Simulation summary

Tl4BaV2O8 (Cmc21) by r2SCAN+rVV10 => net spin moment 0.00 μB/atom
Li2PdPb (F-43m) by r2SCAN => net spin moment 0.00 μB/atom
BaZnOTe (R3m) by r2SCAN, static, by perturbation theory => static powder d_eff 12.30 pm/V, static SHG d_max (parallel polarizations) 17.22 pm/V
ZnGa2GeO6 (R3) by HSE06 => computed band gap 4.30 eV
ThO2 (P-3m1) by HSE06 => net spin moment 0.00 μB/atom
rock-salt MgSe (Fm-3m) by PBEsol => mean atomic volume 20.2 Å3/atom
CsSbF6 (R-3) by r2SCAN => D_calc 4.23 g/cm3, energy above the convex hull of competing phases -99 meV/atom, E_coh 3.86 eV per atom
LiIrSb (P4/nmm) by r2SCAN => mean atomic volume 18.4 Å3/atom
NbOsB2 (Amm2) by time-dependent LDA => main peak position of the TDDFT energy-loss function 25.8 eV
LiGe2N3 (Cmc21) by PBEsol => net spin moment 0.00 μB/atom
SrAsH (R3m) by HSE06 => computed min. direct gap 2.43 eV
AsO (P21/c) by r2SCAN => net spin moment 0.00 μB/atom
LiCu3S8 (C2/m) by r2SCAN, from the optical spectrum => conduction-electron plasma energy 4.27 eV
Cs2Zn2Te5 (C2/m) by PBEsol => D_calc 5.34 g/cm3
RbH (Cmcm) by r2SCAN+rVV10 => net spin moment 0.00 μB/atom
Rb4HCl2 (R-3m) by r2SCAN+rVV10 => net spin moment 0.00 μB/atom